formula; symmetry; functional; remark; formation energy from the elements [eV per atom]
tetragonal Sr2HfSnO6; P4/mmm; DFT-PBEsol; -; -2.90
trigonal YLuAl2O6; P-3m1; DFT (LDA); doubtful: it includes the strain energy of another functional's geometry; -3.60
orthorhombic Sr2Mg2SiGe; Ima2; hybrid DFT (HSE06); doubtful: it includes the strain energy of another functional's geometry; -0.52
orthorhombic ZrCoNiZn; F222; hybrid DFT (HSE06); doubtful: it includes the strain energy of another functional's geometry; -0.21
tetragonal VFe2; I4/mmm; DFT (r2SCAN); doubtful; -0.13
hexagonal MgMoN2; P6_3/mmc; DFT (r2SCAN); -; -1.12
monoclinic Ti3VMoC5; Cm; r2SCAN+SOC; doubtful: it includes the strain energy of another functional's geometry; -0.77
monoclinic Nb2SnSe6; C2/m; hybrid DFT (HSE06); doubtful: it includes the strain energy of another functional's geometry; -0.72
rhombohedral Hf2Nb2Ge3; R-3m; rMS-RPBEl; doubtful: it includes the strain energy of another functional's geometry; -0.34
orthorhombic Nb2WTa5; Imm2; hybrid DFT (HSE06); doubtful: it includes the strain energy of another functional's geometry; -0.02
AgAu3Ge; C2/c; DFT (LDA); doubtful: it includes the strain energy of another functional's geometry; 0.01
orthorhombic Ge5Si4C; Imm2; DFT (r2SCAN); -; 0.23
Sr2Au2Bi; Cmmm; r2SCAN+SOC; -; -0.88
LuZnSn2; P4/nmm; PET-OMAD-S (machine-learned potential); -; -0.46
orthorhombic TaNbSe; Imma; r2SCAN+D3(BJ)+SOC; doubtful: it includes the strain energy of another functional's geometry; -0.58
tetragonal V4GaGe; P4/mmm; DFT-PBEsol; -; -0.30
monoclinic Sc2In2Al3Sb7; Cm; DFT-PBEsol; -; -0.18
rhombohedral V2TiZr2N5; R3m; DFT (r2SCAN); -; -1.60
tetragonal YCuCoP2; I-4m2; hybrid DFT (HSE06); doubtful: it includes the strain energy of another functional's geometry; -0.78
trigonal W5AlN6; P3m1; SCAN; doubtful: it includes the strain energy of another functional's geometry; -0.30
orthorhombic NbPtSi; Imma; DFT-PBEsol; -; -0.70
tetragonal Co5Cu2Al7; P4/mmm; DFT (LDA); doubtful: it includes the strain energy of another functional's geometry; -0.56
Cs2Cd2SbBi; P4mm; TM; -; -0.38
orthorhombic Ba4CuAgO8; Cmmm; SOGGA; doubtful: it includes the strain energy of another functional's geometry; -1.74